Calculated properties

1. 6-cation-layer free-standing (001) slab of C2/m θ-Al2O3, indices based on a 11.8 × 2.9 × 5.6 Å unit cell, 2×1 supercell, coverage of 2 HCl per 34 Å² on each side: one-shot HSE06 on r²SCAN+rVV10 orbitals and geometries (remark: not checked against measurements; sensitive to the arrangement of H) change in ionization potential relative to the bare film (from the bulk VBM, averaged over both surfaces) -1.85 eV
2. fluorine loss from adsorbed SiF3 (SiF3* → SiF2* + F*) on the Mo/Si-terminated (110) slab of tetragonal MoSi2: harmonic transition-state theory on r²SCAN+rVV10//rev-vdW-DF2 (remark: the same calculation in rev-vdW-DF2 missed its lab check on barriers) log10 of the rate constant of the forward reaction in s⁻¹ at 200 °C 4.5, log10 of the rate constant of the forward reaction in s⁻¹ at 300 °C 6.0, log10 of the rate constant of the forward reaction in s⁻¹ at 400 °C 7.0, log10 of the backward rate constant in site⁻¹ s⁻¹ at 300 °C and unit coverages 11.9
3. amorphous indium gallium zinc oxide with an atomic ratio of In:Ga:Zn = 5:1:6, O atom (bonded to 2 In, 1 Ga and 1 Zn at 1.88 to 2.25 Å), pristine structure from quench run 6: HSE06 on r²SCAN geometries (remark: such values missed their lab check; a learned potential made the glass; the sign means little, as η is near 1) ¹⁷O QCC (C_Q) 1.85 MHz
4. Cu3Al [No. 59], free-standing (100) nanofilm (thickness 0.63 nm), setting with b longer than a, 3-atomic-layer film: r2SCAN meta-GGA electronic density of states at the Fermi energy, N(E_F) 0.374 states/(eV atom)
5. Rh2Si [No. 62], Co2Si-type phase, lattice parameters b < a < c, shear deformation in the (010)[100] system with relaxation of the other stresses: RPBE shear force per unit deformed area at 1.4% shear strain 1.67 GPa, shear force per unit deformed area at 3.5% shear strain 4.10 GPa, shear force per unit deformed area at 7% shear strain 7.77 GPa, shear force per unit deformed area at 10.5% shear strain 10.6 GPa, shear force per unit deformed area at 12.2% shear strain 11.6 GPa, shear force per unit deformed area at 14% shear strain 12.0 GPa
6. hydroxylated (101) face of α-cristobalite SiO2 with 4.9 OH nm⁻² present as single silanols, band of the skeletal bend at N bonded to two C and Hf (mixed with the Hf-N stretch of N bonded to two C and Hf; one mode per cell) at the reacting site after the step Hf-O-H* + Hf(NMe2)4 → Hf-O-Hf(NMe2)3* + HNMe2 (earlier: HfCl4 binds at O-H and loses Cl as HCl, then H2O replaces the grafted group's Cl with OH, releasing HCl (three times)), lateral cell size 1.6 nm²: r²SCAN+rVV10 (remark: the product may have lower forms) participation of the named motion in the band 33 %
7. Cl on O's site in amorphous In-Ga oxide (In:Ga = 1:5), at an O site originally bonded to Ga at 1.87 Å, Ga at 1.91 Å, Ga at 1.92 Å: HISS (remark: a learned potential made the glass; not checked against measurements; one site in one model; includes a lasting rearrangement of the glass) Fermi level, counted upwards from the conduction band minimum, at which the ion takes two electrons and parts into a neutral O vacancy and a distant ion (charge +1) -0.11 eV
8. argutite (GeO2), technetium incorporated on the germanium sublattice, charge -1, spin 1, about D2h symmetry, nucleus: Ge with 6 O at 1.84 to 1.92 Å, 3.46 Å from the atom with the most spin, mean of 4 alike: DD-PBE0 on HSE06 geometries (remark: the isotropic part lacks core polarization) ⁷³Ge isotropic HF parameter a -5.05 MHz, ⁷³Ge dipolar hyperfine constant T (A∥ = a_iso + 2T) -0.19 MHz
9. amorphous indium gallium zinc oxide with an atomic ratio of In:Ga:Zn = 1:1:4, O atom (bonded to 2 In and 2 Zn; 3.83 Å from the defect) at an O vacancy (charge +2; the missing O was bonded to 1 In, 1 Ga and 2 Zn; nearest metals Zn at 2.1 Å, Zn at 2.3 Å, Ga at 2.3 Å, In at 2.6 Å and Ga at 2.9 Å): LAK on r²SCAN geometries (remark: such values missed their lab check; a learned potential made the glass) ¹⁷O QCC (C_Q) -1.94 MHz
10. clean Ge(001)-(2×1) surface, reaction B(CH3)3(g) → B(CH3)2* + CH3* (dissociative adsorption; the two halves go to the two atoms of one dimer) at whichever two nearby dimer atoms give the lowest path (bare Ge and bare Ge), 2.56 nm² slab cell: r²SCAN+rVV10 zero-point vibrational contribution to the activation energy out of the adsorbed precursor state 0.00 eV, zero-point energy correction to the transition-state energy relative to the separated reactants 0.03 eV, zero-point correction to E_ads before reaction 0.04 eV, ΔE_ZPE of the product state, referenced to the separated reactants 0.03 eV
11. m-ZrO2, aluminum incorporated on the zirconium sublattice complexed with chlorine incorporated on the oxygen sublattice, charge +1, spin 1/2, on the O site with 3 Zr at a mean 2.09 Å, about C1 symmetry, nucleus: O with 3 Zr at 2.17 to 2.24 Å, with the most spin: r²SCAN on HSE06 geometries (remark: this charge is never the stable one; in a test radical the isotropic part was over 25% off the all-electron value) Fermi contact hyperfine coupling a_iso of ¹⁷O -89.4 MHz, anisotropic ¹⁷O hyperfine coupling constant b (A∥ = a + 2b) -109 MHz
12. beta-Si3N4 [No. 176], magnesium incorporated on the silicon sublattice complexed with phosphorus incorporated on the silicon sublattice, global-minimum configuration found for each charge state: HSE06 hybrid DFT (remark: the supercell may bias an open shell's anisotropy; not checked against measurements) lowest principal value of the force dipole tensor at defect charge q = 0 (positive when it dilates the crystal) 7.4 eV, second-largest principal component of the elastic dipole tensor for charge state 0 (positive if the defect expands the lattice) 10.7 eV, P_1 in the 0 charge state (elastic dipole principal values ordered P_1 ≥ P_2 ≥ P_3, positive for dilatation of the crystal) 12.6 eV
13. reaction Ni(CH2CHCH2)2* → Ni(CH2CHCH2)(CH2CHCH)* + H* on Ni-terminated δ-Ni2Si(100) (b < a < c) with 22.9 Ni per nm² preadsorbed, simulation cell of 1.05 nm² in the surface plane: RPBE//rev-vdW-DF2 (remark: close to its periodic image, so may depend on the cell's size; an adsorbed state may be short-lived; the program warned about an electronic state) E_TS − E_IS, with the adsorbed reactant as initial state 0.70 eV
14. monoclinic HfO2 [No. 14], tungsten incorporated on the hafnium sublattice complexed with zirconium incorporated on the hafnium sublattice, charge +1, spin 1/2, about C1 symmetry, nucleus: W with 7 O at 1.91 to 2.21 Å, part of the defect and with the most spin: r²SCAN on HSE06 geometries local spin population from Voronoi analysis 0.746 electrons
15. homogeneous gas reaction in which WHBr4 and BH3 swap ligands to yield WH2Br3 and BH2Br: PW6B95-D3(BJ)//ωB97X-D3(BJ) (ωB97X-V for some structures) (remark: not checked against measurements; a far lower saddle may exist; strong spin-orbit coupling is left out) relative enthalpy of the transition state at 298 K, doublet path, step 2/2, versus separated reactants -40.1 kJ mol⁻¹
16. interstitial H in a non-crystalline In-Ga-Zn mixed oxide (In:Ga:Zn = 2:3:1 by moles of metal), realization no. 6 of the 174-atom cell, electron chemical potential at the CBM, atomic reference ½H2: HSE06 (relaxed in HSE06) (remark: a learned potential made the glass; the activation energy is too high, to judge by measurements) sum of the lowest formation energy and the long-range migration barrier, charge +1 0.42 eV
17. reaction Co(Me-amd)2* → Co(CH3NC(CH3)NCH2)(Me-amd)* + H* on Co/Si-terminated CoSi(100) precovered with 2.6 Me-amd per nm², 1.56 nm² cell, Me-amd: N,N'-dimethylacetamidinate: harmonic transition-state theory on rev-vdW-DF2 (remark: this method missed its lab check on clean surfaces' barriers; the surface itself rearranges; the layer rearranges into a higher form than its reference, and a lower one may exist; may be too fast, as any rise to the separated fragments isn't counted) log10 of the rate constant of the forward reaction in s⁻¹ at 200 °C 9.3, log10 of the rate constant of the forward reaction in s⁻¹ at 300 °C 10.2, log10 of the rate constant of the forward reaction in s⁻¹ at 400 °C 10.9
18. Si(100)-(2×1):H (one H per dimer atom), reaction Si-H* + Ge2H6 → Si-GeH3* + GeH4 (ligand exchange on a hydrogen-ended surface; GeH3 = germyl), periodic cell with a 1.18 nm² cross section: transition-state theory on HSE06-D3(BJ)//r²SCAN+rVV10 with a CCSD(T) cluster correction (remark: not checked against measurements) log10 of the barrier-crossing rate in s⁻¹ per vacant site from the gas phase at 100 °C and 1 Torr -28.6, log10 of the barrier-crossing rate in s⁻¹ per vacant site from the gas phase at 200 °C and 1 Torr -22.2, log10 of the barrier-crossing rate in s⁻¹ per vacant site from the gas phase at 300 °C and 1 Torr -17.9, log10 of the barrier-crossing rate in s⁻¹ per vacant site from the gas phase at 400 °C and 1 Torr -14.9, log10 of the rate constant (s⁻¹) for reaction from the adsorbed state at 100 °C -23.4, log10 of the rate constant (s⁻¹) for reaction from the adsorbed state at 200 °C -15.7
19. Si diffusion along the coincidence interface of Cu(111) with bcc Ta(110), matched at 14:10 surface cells, rotated by 10.2°, Ta strained by 3.1% and -2.7%: RPBE (remark: the same calculation in r2SCAN missed its lab check; an idealized interface; may depend on the cell's width) Q along [-101] (formation + migration) 1.32 eV, Q along [1-21] (formation + migration) 1.32 eV, activation energy difference relative to bulk diffusion, along the easiest direction -0.24 eV, difference between grain-boundary and bulk activation energies plus segregation energy (lowest-barrier direction) -0.57 eV
20. a shorted capacitor of polar (Pca21) Hf0.5Zr0.5O2 (001) on Ti-ended TiN(111) and under Nb-ended NbN(111), 8 cation planes thick, ordered alloy, rock-salt TiN and rock-salt NbN strained to fit the film, abrupt single-domain model, polarization counted from cubic fluorite, polarized toward the top interface, planes counted from the interface that the polarization points away from: r²SCAN+rVV10 (remark: not checked against measurements; an electrode reconstructed) cation–anion polar displacement along the film normal in cation plane 2 0.25 angstrom, cation–anion polar displacement along the film normal in cation plane 3 0.26 angstrom, cation–anion polar displacement along the film normal in cation plane 4 0.26 angstrom, cation–anion polar displacement along the film normal in cation plane 5 0.27 angstrom, cation–anion polar displacement along the film normal in cation plane 6 0.26 angstrom, cation–anion polar displacement along the film normal in cation plane 7 0.25 angstrom
21. Ga adatom on free-standing monolayer 2H-WS2: r²SCAN+rVV10 + spin-orbit coupling (remark: depends on the cell's size; such values missed their lab check) (0/−1) level relative to the valence band maximum 2.12 eV, (0/−1) level's depth below the conduction band minimum -0.41 eV, position of the 0/-1 defect transition level relative to E_vac -3.60 eV
22. reaction HF* + O* → OH* + F* on Al/Cu-terminated θ-CuAl2(101): harmonic transition-state theory on RPBE//rev-vdW-DF2 log10 of the forward rate coefficient in s⁻¹ per surface site at 200 °C, for unit coverages of the reactants 10.4, log10 of the forward rate coefficient in s⁻¹ per surface site at 300 °C, for unit coverages of the reactants 10.6, log10 of the forward rate coefficient in s⁻¹ per surface site at 400 °C, for unit coverages of the reactants 10.7, log10 of the backward rate constant in site⁻¹ s⁻¹ at 300 °C and unit coverages 1.5
23. Al(C2H5)3* → Al(C2H5)2* + C2H5* on Cl-precovered (6.9 nm⁻²) Al/Sc-terminated Al3Sc(111), simulation cell of 1.16 nm² in the surface plane: RPBE//rev-vdW-DF2 (remark: the layer rearranges into a higher form than its reference, and a lower one may exist; it binds differently on the clean surface) change in apparent activation energy relative to the clean surface, both measured from the gas phase 1.66 eV
24. a-InZnO (In:Zn = 5:1), In atom (with a share of the trapped electrons; neighbours O at 2.14, 2.18, 2.26 and 2.28 Å; nearest metal In at 2.90 Å; 1.95 Å from the defect) at an O vacancy (charge 0; the missing O was bonded to 4 In; nearest metals In at 1.9 Å, In at 1.9 Å, In at 2.3 Å, In at 2.4 Å and In at 3.8 Å): HSE06 on r²SCAN geometries (remark: such values missed their lab check, which had only other elements; a learned potential made the glass; it may ionize in a larger cell; the sign means little, as η is near 1) ¹¹⁵In quadrupole coupling C_Q (eQV_zz/h) 185 MHz, asymmetry parameter η of the electric field gradient tensor 0.99
25. the reaction Ru(C6H6)(chd)* → Ru(cyclo[CCHCHCHCHCH])(chd)* + H* on Al-terminated RuAl(100) precovered with 22.3 Ru per nm², 1.61 nm² cell, chd: 1,3-cyclohexadiene: harmonic transition-state theory on r²SCAN+rVV10//rev-vdW-DF2 (remark: the same calculation in rev-vdW-DF2 missed its lab check on clean surfaces' barriers; the surface itself rearranges; may include the slab's own magnetism; an adsorbate's ring lies on the surface, and has nearly left its metal; it may split as it lands; the barrier may be far too high, as the path may not begin at the reactant's lowest pose; the program warned about an electronic state; the search may have missed a lower arrangement of the layer; a lower path, on which other bonds change too, may exist; the barrier may be too low, as DFT didn't follow the whole path; may be too fast, as any rise to the separated fragments isn't counted) log10 of the rate constant of the forward reaction in s⁻¹ at 200 °C -2.1, log10 of the rate constant of the forward reaction in s⁻¹ at 300 °C 0.5, log10 of the rate constant of the forward reaction in s⁻¹ at 400 °C 2.4
26. F-covered monoclinic ZrO2(-111), 18.0 F atoms/nm², reaction ZrH3* + F* + H2(g) → ZrH4* + HF(g) at a top Zr atom (originally bonded to 6 F; already out on the surface, 6.4 Å from its lattice site), rebuilt surface geometry, in-plane cell area 1.33 nm²: rev-vdW-DF2//r²SCAN+rVV10 (remark: not checked against measurements; includes a rearrangement of the surface; the surface has many rebuilt forms, and lower ones may exist; the surface is metastable, as it has a lower form) energy change on ligand uptake 2.09 eV
27. amorphous In-Ga-Zn oxide (In:Ga:Zn = 2:1:3), Zn atom (bonded to 4 O; 3.91 Å from the defect) at interstitial H (charge -1; as H on metal; nearest metals Zn at 1.6 Å, In at 1.9 Å, In at 3.1 Å, In at 3.3 Å and Zn at 3.5 Å): HSE06 on r²SCAN geometries (remark: such values missed their lab check; a learned potential made the glass; usually not the lowest form at this charge) ⁶⁷Zn NMR quadrupolar coupling parameter C_Q 22.4 MHz
28. H2 adsorbed on the Rh(211) surface precovered with 2.8 × 10^14 CH2CHCH2/cm², simulation cell of 1.07 nm² in the surface plane: rev-vdW-DF2 (remark: an adsorbed state may be short-lived; it may split as it lands) d(H_ads–Rh_surf), shortest 1.68 angstrom, r(H–H) within the adsorbate 0.94 angstrom
29. zinc-blende ZnS, hydrogen at an interstitial site, total magnetization (μB): 1 for q = 0, 0 for q = -1: DD-r²SCAN (remark: one charge is never the lowest (negative U); such values missed their lab check) vertical emission energy for radiative capture of an electron by the defect in charge state 0 0.93 eV, vertical photoionisation energy for electron release from charge state -1 2.97 eV, vertical transition energy for radiative hole capture, initial charge state -1 0.96 eV, vertical photoionisation energy for hole release from charge state 0 3.00 eV
30. carbon on the oxygen site near the interface of a-HfO2 on a-InGa3Zn2O8, in the amorphous HfO2, 0.1 Å away from interface 1: HSE06 hybrid DFT (remark: one site in one model; one charge is only metastable; includes a wider rearrangement of the stack; its depth differs with its charge; this method missed its lab check) thermodynamic charge-state transition energy (+6/+2) measured from the valence band top of amorphous InGa3Zn2O8 3.40 eV, thermodynamic charge-state transition energy (+4/+3) measured from the valence band top of amorphous InGa3Zn2O8 4.21 eV, thermodynamic charge-state transition energy (+2/+1) measured from the valence band top of amorphous InGa3Zn2O8 4.01 eV, thermodynamic charge-state transition energy (+2/-2) measured from the valence band top of amorphous InGa3Zn2O8 3.66 eV
31. HBr-covered 4H-SiC(11-20) (0.9 HBr per nm², starting from the bare surface), lateral cell area of 1.07 nm²: r²SCAN+rVV10 (remark: this method missed its lab check on level shifts) E_VBM − E_vac for the upper half of the slab -5.71 eV, lowest empty level of the top half of the slab, measured from vacuum -4.69 eV
32. Ru(10-10) slab, initially bare, with Br surface coverage of 1.1 atoms per square nanometre, reaction 1/2 Br2(g) → Br(surface), lateral cell area of 0.92 nm²: r²SCAN+rVV10 (remark: this method missed its lab check; r2SCAN+rVV10's magnetism here may be an artefact) mean differential reaction energy over the range from zero to this coverage -2.69 eV